Computed values

OH* → H* + O* on Ru/Si-terminated CsCl-type RuSi(110) | rev-vdW-DF2 (remark: not checked against measurements) | energy change of the surface reaction, each species adsorbed on its own: -0.05 eV
the reaction IrCp(CO)2* + H* → Ir(CO)2* + CpH* on Ir(211) | r2SCAN+rVV10//rev-vdW-DF2 (remark: this method puts whole depositions too far uphill; a pose with a barely broken bond is lower) | energy change of the surface reaction, each species adsorbed on its own: -0.48 eV
amorphous WO3 with 4.1 × 10¹⁴ OH/cm² (model of W native oxide), reaction O-H* + butanal → O-(butanal·H)*, in-plane cell area 1.46 nm² | HSE06-D3(BJ)//r2SCAN+rVV10 (remark: not checked against measurements; one patch of a glass that a learned potential made) | ΔE_rxn (separated reactants → adsorbed products): -0.87 eV
amorphous SiO2 with 4.1 OH per nm², reaction O-H* + O-Hf(NEt2)3* → (O)2Hf(NEt2)2* + HNEt2 (later ligand exchange; following O-H* + Hf(NEt2)4 → O-Hf(NEt2)3* + HNEt2; the grafted Hf is bonded to one O of the surface), 1.45 nm² cell | HSE06-D3(BJ)//r2SCAN+rVV10 (remark: not checked against measurements; may be largely strain; one patch of a glass that a learned potential made) | overall reaction energy, products separated: -0.02 eV | ΔE_rxn (adsorbed products, before desorption): -0.57 eV | E_des of the gaseous product: 0.55 eV
the reaction CNH2* → CNH* + H* on Ni(111) | optB88-vdW//rev-vdW-DF2 (remark: not checked against measurements) | energy change of the surface reaction, each species adsorbed on its own: 0.12 eV
AlN(0001) with co-adsorbed H on surrounding sites, reaction Al(CH3)3(g) + NH2* → NH(Al(CH3)2)* + CH4(g) (exchange with a surface group; the two bonds swap partners) at a surface Al atom, θ_H = 0.75 ML, neighbouring Al site occupied by H, cell area 1.00 nm² | rev-vdW-DF2//r2SCAN+rVV10 (remark: not checked against measurements; the surface rearranged as it relaxed) | energy of reaction between isolated reactants and isolated products: -1.59 eV
CH2C(CH2)NH* → CH2C(CH2)N* + H* on the Si-terminated CoSi2(111) surface | rev-vdW-DF2 (remark: not checked against measurements) | energy change of the surface reaction, each species adsorbed on its own: 0.06 eV
decomposition of adsorbed CCCH2CH(O)CC to adsorbed CCCH2CHO and adsorbed C2 on the W(110) surface | r2SCAN+rVV10//rev-vdW-DF2 (remark: not checked against measurements) | energy change of the surface reaction, each species adsorbed on its own: -0.41 eV
Ta(CH3)2Cl2* → Ta(CH3)2Cl* + Cl* on the Al-terminated Al3Ta(110) surface | r2SCAN+rVV10//rev-vdW-DF2 (remark: this method puts whole depositions too far uphill) | energy change of the surface reaction, each species adsorbed on its own: 0.31 eV
reaction CHNH2* → NH2* + CH* on Si/Ti-terminated C54-TiSi2(131) (axes a < b < c) | optB88-vdW//rev-vdW-DF2 (remark: not checked against measurements) | energy change of the surface reaction, each species adsorbed on its own: -0.81 eV
the reaction Al(CH3)Cl2* → AlCl2* + CH3* on Al-terminated RuAl(100) | RPBE//rev-vdW-DF2 (remark: this method puts whole depositions too far uphill) | energy change of the surface reaction, each species adsorbed on its own: 0.60 eV
reaction HCl* + O* → OH* + Cl* on Mo/N-terminated β-Mo2N(001) | RPBE//rev-vdW-DF2 (remark: not checked against measurements) | energy change of the surface reaction, each species adsorbed on its own: -1.57 eV
C2H5* → CH3CH* + H* on Pt(111) | rev-vdW-DF2 (remark: not checked against measurements) | energy change of the surface reaction, each species adsorbed on its own: -0.01 eV
(2×1)-reconstructed Si(100) carrying one H on every dimer atom, etch step (*Ge)2(*SiH)SiH + F2(g) → (*Ge)2SiHF + *SiHF (F2 breaking the Si-Si dimer bond; Ge in place of two of the site's Si neighbours), 1.18 nm² slab cell | RPBE//r2SCAN+rVV10 (remark: not checked against measurements) | ΔE from the separated reactants to the product: -6.96 eV | product energy relative to the isolated reactants, at the most favourable site found: -7.00 eV
the reaction CN* → C* + N* on Ru(10-15) | RPBE//rev-vdW-DF2 (remark: not checked against measurements) | energy change of the surface reaction, each species adsorbed on its own: -0.02 eV
the reaction SiCl* → Cl* + Si* on Si-terminated NbSi2(10-12) | RPBE//rev-vdW-DF2 (remark: not checked against measurements) | energy change of the surface reaction, each species adsorbed on its own: 0.00 eV